Calculated properties

ωB97M-V//r2SCAN+rVV10 gives the reaction O-H* + SiH3(NiPr2) → O-SiH3* + HNiPr2 (first ligand exchange) on hydroxylated hexagonal La2O3(0001), with 10.0 OH per nm² (1.20 nm² cell) (remark: not checked against measurements) an E$_{ads}$ of the unreacted molecule (negative = bound) of -0.77 eV, a reaction energy from separated reactants to separated products of -1.13 eV, a reaction energy excluding product desorption (separated reactants to adsorbed products) of -1.55 eV and a product desorption energy of 0.43 eV.
HSE06 on r2SCAN+rVV10 geometries gives polar orthorhombic (Pca21) ZrO$_{2}$ with Ce on 6.25% of the cation sites (epitaxially strained to the (001) plane of the polar phase at +3% biaxial strain, in its own lowest-energy orientation, single Zr$_{30}$Ce$_{2}$O$_{64}$ SQS) (remark: not checked against measurements) an energy difference from the polar Pca2_1 film, E − E$_{film}$(Pca2_1) of -21.3 meV per formula unit.
rev-vdW-DF2 gives the elementary step CH$_{3}$CH$_{2}$CH$_{3}$* → CH$_{3}$CH$_{2}$CH$_{2}$* + H* on the Al/Cu-terminated η2-CuAl(001) surface, with cell axes ordered b < c < a (remark: not checked against measurements) a reaction energy with each species adsorbed separately of -0.05 eV.
LC-ωPBE-D3(BJ)/SMD//B3LYP-D4 gives the aqueous cleavage of the Ge-O bond of Ge(OH)F2-OSiH3 (a cluster model of SiGe's oxide) by HF (3 further explicit waters, etchant at 1 mol/L, associative path) (remark: this method missed its lab check; the change with temperature is unreliable; another path, with a much lower barrier, may be taken instead) a per-bond log10 TST rate (rate in s⁻¹) for 1 M etchant at T = 80 °C of 7.1.
PBEsol ΔSCF on r2SCAN+rVV10 geometries predicts that a C atom (in C2H5; bonded to 3 H and C) of reacted GaEt3 (split into C4H10Ga (on O) and C2H5CuO (with CuO from the slab, with no bond to the surface)) on clean Cu$_{2}$O(111) (coverage 0.81 × 10¹⁴ cm⁻²) (remark: not checked against measurements; another termination may be more stable; the surface is metastable, as it has a lower form; includes a rearrangement of the slab; other products may be lower) has a C 1s binding energy shift relative to C bonded to 3 H and C in gas-phase GaEt3 of -0.78 eV.
r2SCAN on HSE06 geometries predicts that an In–Zr defect pair (InHf–ZrHf) in monoclinic HfO$_{2}$ (charge +1, spin 1, about C1 symmetry, nucleus: O with 2 Hf at 2.07 to 2.11 Å and 1 O at 2.32 Å, 2.98 Å from the atom with the most spin) (remark: in a test radical the isotropic part was over 25% off the all-electron value) has an isotropic ¹⁷O HFCC of -39.2 MHz and an A$_{dip}$(¹⁷O) (A∥ = A$_{iso}$ + 2A_dip) of -43.7 MHz.
HSE gives an added Br atom (bonded to 1 Si at 2.23 Å; 1.5 Å into the amorphous SiO2 from the Si0.75Ge0.25/SiO2 interface at the channel's lower face) at a Si dangling bond (backed by two Ge and one O) with added Br (charge 0; 0.6 Å into the amorphous SiO2 from the Si0.75Ge0.25/SiO2 interface at the channel's lower face) in a stack of HfO$_{2}$/SiO$_{2}$ on strained Si$_{0.75}$Ge$_{0.25}$(001) with the in-plane lattice constant of Si (remark: one small model of the interface; the alloy is an ordered stand-in) a q$_{IAO}$(Br) in the ground state of -0.21 e.
RPBE predicts that Ag segregant at the coincidence interface between Rh(111) and β-Si$_{3}$N$_{4}$(0001) (one solute per 1.56 nm² of interface, lattice-matched at 25:3 surface cells with a 30° twist, mismatch strain of 2% and 2% taken up by Si$_{3}$N$_{4}$) (remark: the same calculation in r2SCAN missed its lab check; an idealized interface, with no sites tried inside the Si3N4; the fracture surfaces are metastable; includes a transfer of charge that parted faces wouldn't have) has a solute-induced change in the work of separation per solute atom in the Rice-Wang model, solute on the Si$_{3}$N$_{4}$ side after fracture (negative = embrittling) of 0.52 eV.